First-principles data

## gas-phase dissociative ionization e⁻ + RuMeCl → RuMe⁺ + Cl + 2 e⁻
r²SCAN-D4//ωB97X-D3(BJ) results
remark: not checked against measurements; a ground state's spin is unsure
0 K thermochemical threshold energy: 11.28 eV

## gas-phase dissociative electron attachment e⁻ + MoMeCl → MoMe + Cl⁻
r²SCAN-D4//ωB97X-D3(BJ) results
remark: not checked against measurements
0 K thermochemical threshold energy: 0.48 eV

## loss of Br⁻ from CoCl₂Br on gas-phase electron attachment to leave neutral CoCl₂
B2GP-PLYP-D3(BJ)//ωB97X-D3(BJ) results
remark: not checked against measurements
0 K thermochemical threshold energy: -2.08 eV

## the gas-phase dissociative ionization e⁻ + SiH(OH) → Si(OH)⁺ + H + 2 e⁻
B2GP-PLYP-D3(BJ)//ωB97X-D3(BJ) results
remark: not checked against measurements
0 K thermochemical threshold energy: 9.63 eV

## the gas-phase dissociative ionization e⁻ + Co(O)H → CoH + O⁺ + 2 e⁻
B2GP-PLYP-D3(BJ)//ωB97X-D3(BJ) results
remark: not checked against measurements; spin-contaminated; an electronic state is unsure
0 K thermochemical threshold energy: 18.28 eV

## dissociative electron attachment to gas-phase SnF yielding F⁻ and Sn
B2GP-PLYP-D3(BJ)//ωB97X-D3(BJ) results
remark: not checked against measurements; an atom's spin-orbit lowering may be too small
0 K thermochemical threshold energy: 1.55 eV

## the gas-phase ion-pair formation e⁻ + GeMe3(SiCl3) → GeMe2(SiCl3)⁺ + CH3⁻ + e⁻
ωB97M-V//ωB97X-D3(BJ) results
remark: not checked against measurements
0 K thermochemical threshold energy: 10.12 eV

## gas-phase dissociative electron attachment e⁻ + TiCl3(StBu) → TiCl2(StBu) + Cl⁻
ωB97M-V//ωB97X-D3(BJ) results
remark: not checked against measurements
0 K thermochemical threshold energy: 0.13 eV

## the gas-phase dissociative ionization e⁻ + nPr → CH3CH2CH + H⁺ + 2 e⁻, parent molecule: propyl radical
PBE0-D3(BJ)//ωB97X-D3(BJ) results
remark: not checked against measurements; a ground state's spin is unsure
0 K thermochemical threshold energy: 18.14 eV

## gas-phase dissociative electron attachment e⁻ + Si(iPr)F3 → Si(iPr)F2 + F⁻
PBE0-D3(BJ)//ωB97X-D3(BJ) results
remark: not checked against measurements
0 K thermochemical threshold energy: 3.52 eV

## gas-phase dissociative electron attachment e⁻ + SiMe2(iBu) → SiMe2⁻ + iBu
r²SCAN-D4//ωB97X-D3(BJ) results
remark: not checked against measurements
0 K thermochemical threshold energy: 2.00 eV

## the gas-phase dissociative ionization e⁻ + MgHEt → MgH⁺ + C2H5 + 2 e⁻
CCSD(T)//ωB97X-D3(BJ) results
remark: not checked against measurements
0 K thermochemical threshold energy: 9.36 eV

## gas-phase dissociative ionization e⁻ + Zn(tBu) → Zn⁺ + tBu + 2 e⁻
ωB97M-V//ωB97X-D3(BJ) results
remark: not checked against measurements
0 K thermochemical threshold energy: 9.63 eV

## the gas-phase dissociative ionization e⁻ + SnMe3(CH2SiMe3) → SnMe3 + CH2SiMe3⁺ (rearranged) + 2 e⁻
ωB97M-V//ωB97X-D3(BJ) results
remark: not checked against measurements
0 K thermochemical threshold energy: 9.39 eV

## gas-phase dipolar dissociation e⁻ + Mo(CO)₄(PH₃) → Mo(CO)₃(PH₃)⁻ + CO⁺ + e⁻
B2GP-PLYP-D3(BJ)//ωB97X-D3(BJ) results
remark: not checked against measurements
0 K thermochemical threshold energy: 14.49 eV

## gas-phase dissociative ionization e⁻ + ZnMe(NEtMe) → ZnMe⁺ + NEtMe + 2 e⁻
CCSD(T)//ωB97X-D3(BJ) results
remark: not checked against measurements
0 K thermochemical threshold energy: 10.49 eV

## H-atom loss on electron ionization of gaseous CH₄ (products: CH₃⁺ + H + 2 e⁻)
B2GP-PLYP-D3(BJ)//ωB97X-D3(BJ) results
remark: this method's mean absolute error is over its lab check's limit
0 K thermochemical threshold energy: 14.14 eV

## the gas-phase dissociative ionization e⁻ + AlH2(NMe2) → AlH2⁺ + NMe2 + 2 e⁻
PBE0-D3(BJ)//ωB97X-D3(BJ) results
remark: not checked against measurements
0 K thermochemical threshold energy: 11.06 eV

## the gas-phase dissociative ionization e⁻ + CoCl → Co + Cl⁺ + 2 e⁻
ωB97M-V//ωB97X-D3(BJ) results
remark: not checked against measurements; the double hybrid and the other functionals disagree
0 K thermochemical threshold energy: 17.15 eV

## ionizing electron–Hf(NH₂)₄ collision producing Hf(NH₂)₃ + NH₂⁺ + 2e in the gas phase
r²SCAN-D4//ωB97X-D3(BJ) results
remark: not checked against measurements
0 K thermochemical threshold energy: 15.43 eV

## loss of O⁻ from WOCl₄(OH₂) on gas-phase electron attachment to leave neutral WCl₄(OH₂)
PBE0-D3(BJ)//ωB97X-D3(BJ) results
remark: not checked against measurements
0 K thermochemical threshold energy: 4.46 eV

## Cl-atom loss on electron ionization of gaseous B(GeH₃)Cl₂ (products: B(GeH₃)Cl⁺ + Cl + 2 e⁻)
PBE0-D3(BJ)//ωB97X-D3(BJ) results
remark: not checked against measurements
0 K thermochemical threshold energy: 11.97 eV

## gas-phase dissociative electron attachment e⁻ + AlMe(NH2) → AlMe + NH2⁻
r²SCAN-D4//ωB97X-D3(BJ) results
remark: not checked against measurements
0 K thermochemical threshold energy: 2.61 eV

## gas-phase dissociative ionization e⁻ + MoCp2 → MoCp⁺ + Cp + 2 e⁻
r²SCAN-D4//ωB97X-D3(BJ) results
remark: not checked against measurements
0 K thermochemical threshold energy: 11.06 eV